First-principles data

Task: estimate the r²SCAN+rVV10 result for a slab model of the orthorhombic Pca21 Hf0.5Zr0.5O2 (110) surface (free-standing, 8 cation layers) (unpassivated surfaces, +3% equibiaxial strain, polar direction c, Hf and Zr ordered in alternate layers) (remark: the same calculation in HSE06 missed its lab check; the k-mesh can miss a band edge).
Answer: ionization energy (IE) from the bulk VBM to the mean vacuum level of the two faces 6.17 eV

Q: What does HISS give for the oxygen vacancy after addition of 2 H in the near-interface region of Al2O3 (amorphous) on In2O3(001) (bixbyite) (depth in a-Al2O3 = 0.1 Å, relative to interface 1) (remark: one site in one model; a metastable level in HSE06; the passivant doesn't stay bonded at the defect; includes a wider rearrangement of the stack; its depth differs with its charge; the same calculation in HSE06 missed its lab check)?
A: The thermodynamic charge transition level ε(+3/+2) above the valence-band maximum of bixbyite In2O3 is 2.93 eV.

Q: What does RPBE give for a fully strained (unrelaxed in-plane) epitaxial W layer on Pd(111) (remark: the same calculation in r2SCAN+rVV10 missed its lab check on wetting; the slab's magnetism may be an artefact)?
A: The energy change per atom on transferring metal from its unstrained bulk to monolayer 1 (negative when it wets) is 0.81 eV, the energy per atom to add ML 2, referenced to strain-free bulk metal is 0.25 eV, the energy per atom to add ML 3, referenced to strain-free bulk metal is 0.38 eV, the surface energy change Δγ at 1 ML, with the film metal referenced to its bulk is 1.89 J/m^2, the binding energy per atom of the first monolayer relative to free atoms (positive = bound) is 6.85 eV and the energy cost per atom of placing the first monolayer in the second layer, with the substrate's top layer above it is -0.98 eV.

Task: estimate the PBEsol + Boltzmann transport with a constant mean free path result for the silver oxide Ag3O [No. 162] (r2SCAN-optimized geometry) (remark: the same calculation in r2SCAN missed its lab check; it has a gap, or nearly one, in some functional, so may be no metal; a component's sign depends on the scattering that is assumed).
Answer: low-field ordinary Hall constant at 295 K for a field applied along the a direction (positive if hole-like) -4.05 ×10⁻¹⁰ m³/C, initial slope dρ_H/dB of the ordinary Hall resistivity at 295 K for B ∥ c (negative if electron-like) 14.8 ×10⁻¹⁰ m³/C and directional mean of the ordinary Hall coefficient for ωcτ ≪ 1 at 295 K (RH < 0 for electrons) 2.22 ×10⁻¹⁰ m³/C

Task: estimate the PBEsol ΔSCF on HSE06 geometries result for a Si atom (bonded to 1 H at 1.50 Å and 4 N at 1.78 to 1.91 Å; bonded to the added H; 1.5 Å into the amorphous Si3N4 from the interface) at interstitial H (charge -1; 1.1 Å into the amorphous Si3N4 from the interface) in a stack of Si3N4/Si(001) interface (remark: atoms' shifts narrowly missed their lab check; one small model of the interface; the frozen core made Si's shifts 12% too large in test molecules; includes this model's interface dipole).
Answer: Si 2p core-level shift relative to the mean binding energy inside defect-free Si 1.24 eV, ΔE_init(Si 2p) relative to the mean binding energy inside the defect-free Si 0.19 eV and final-state component of the Si 2p CLS (vs. defect-free Si interior average) 1.05 eV

Task: estimate the r²SCAN with semicore states result for a Zn atom (bonded to 5 O at 1.94 to 2.30 Å) in amorphous InGaZnO_x (In/Ga/Zn molar ratio 10/1/1) (melt-quench model no. 3, without defects) (remark: such values missed their lab check; a learned potential made the glass).
Answer: ⁶⁷Zn quadrupolar coupling constant C_Q 17.2 MHz

Q: What does PBEsol give for a freestanding (10-10) thin film (t = 1.06 nm) of Co [No. 194] (thickness 10 atomic layers, two Co-terminated surfaces, each cut 0.71 Å above the underlying layer, T = 300 K, I ∥ [0001]) (remark: not checked against measurements)?
A: The ballistic conductance per unit width at E − EF = -0.2 eV is 13.7 G₀/nm, the ballistic conductance per unit width at E − EF = -0.1 eV is 13.7 G₀/nm, the ballistic conductance per unit width at E − EF = +0.1 eV is 15.0 G₀/nm and the ballistic conductance per unit width at E − EF = +0.2 eV is 15.2 G₀/nm.

Q: What does rev-vdW-DF2 give for Ti substituting for one Rh atom at a depth of 0.2 Å in Al/Rh-terminated RhAl(110) (remark: this method missed its lab check on pure metals)?
A: The ΔE_sub (Ti from Ti(s), Rh to Rh(s)) is 1.66 eV and the solute segregation energy (zero at the corresponding site 4.3 Å deep, negative where this site is more stable) is -0.70 eV.

Q: What does PBEsol ΔSCF on r²SCAN+rVV10 geometries give for a surface N atom (bonded to H and Ga, and to Mo of the adsorbate; 0.1 Å above the adsorbate-free surface's top heavy atom) beside the adsorbed product of the step N-H* + MoO2Cl2 → N-MoO2Cl* + HCl on GaN(10-10), with one NH2 on each top Ga and one H on each top N (coverage 1.01 per nm²) (remark: its lab check passed, but had no case like this; the product may have lower forms)?
A: The N 1s binding energy (referenced to the vacuum level of the adsorbate-free surface, calibrated to one measured line) is 401.61 eV and the binding energy offset of the nitrogen 1s photoemission peak from the substrate's own peak is 0.38 eV.

Q: What does r²SCAN+rVV10 give for the reaction GeH4(g) → GeH3* + H* (dissociative adsorption) at the two atoms of one dimer (bare Ge and bare Ge) on adsorbate-free Si0.5Ge0.5(001)-(2×1) with its in-plane lattice constrained to that of Si (−2.0%) (2.36 nm² supercell) (remark: one random arrangement of the alloy)?
A: The change in activation energy on including ZPE, with the adsorbed state as the initial state is -0.04 eV, the ZPE correction to the transition state energy, referenced to the separated reactants is -0.02 eV, the ZPE correction to the adsorption energy of the unreacted adsorbed state is 0.02 eV and the change in zero-point energy from the separated reactants to the product is 0.04 eV.

Task: estimate the r²SCAN with spin–orbit coupling + Boltzmann transport with a constant relaxation time result for ScIr3B4 [P63/m] (r2SCAN structure) (remark: the same calculation in r2SCAN missed its lab check on Hall coefficients for a constant mean free path).
Answer: low-field ordinary Hall constant at 295 K for a field applied along the a direction (positive if hole-like) 46.1 ×10⁻¹⁰ m³/C, initial slope dρ_H/dB of the ordinary Hall resistivity at 295 K for B ∥ c (negative if electron-like) 17.8 ×10⁻¹⁰ m³/C and directional mean of the ordinary Hall coefficient for ωcτ ≪ 1 at 295 K (RH < 0 for electrons) 36.7 ×10⁻¹⁰ m³/C

Q: What does r2SCAN give for the [110] asymmetric tilt GB, 70.5°, (0 0 1)/(-2 2 1), in fcc Cu (remark: a lower structure may exist)?
A: The excess volume divided by interface area, δV is 0.14 Å and the closest Cu-Cu approach is 2.41 Å.

Q: What does r²SCAN+rVV10 give for free-standing defect-free h-BN monolayer with one Al adatom, at 4% biaxial tensile strain (transition state for permeation through the layer)?
A: The perpendicular distance from the mid-plane of the sheet is 1.15 Å, the atoms-in-molecules (AIM) charge on Al is 1.98 e, the Hirshfeld spin population of Al, N↑ − N↓ is 0.36 μB, the total magnetisation is 1 μB, the nearest-neighbor Al–N distance is 1.88 Å and the nearest-neighbor Al–B distance is 2.07 Å.

Task: estimate the binary-encounter-Bethe (BEB) theory on Hartree-Fock orbitals with an ωB97M-V threshold result for gaseous Si(NH3) (name: amminesilicon) (remark: not checked against measurements).
Answer: maximum total electron-impact ionization cross section 8.67 Å² and electron ionization (EI) cross-section peak energy 48 eV

Q: What does HSE06 give for Au on W's site in free-standing monolayer 2H-WS2 (remark: such sites, shapes and spins missed their lab check)?
A: The μ_spin, net, at charge +1 is 0.0 μB, the Au–S bond length to the nearest neighbor (q = +1) is 2.37 Å, the Bader net charge on gold in charge state +1 is 0.19 e, the μ_spin, net, at charge 0 is 1 μB, the Au–S bond length to the nearest neighbor (q = 0) is 2.38 Å and the Bader net charge on gold in charge state 0 is 0.18 e.

Task: estimate the r2SCAN result for a regular O atom near the interface of amorphous SiO2 on β-Ga2O3(-201) (1.3 Å into the amorphous SiO2 from interface 2, total charge +1, reaction: among the atoms of O-H, a step that breaks Ga-O, Ga-O and O-H and forms O-H) (remark: one path at one site in one model; the products have a lower arrangement; not checked against measurements).
Answer: reaction energy, ΔE 0.65 eV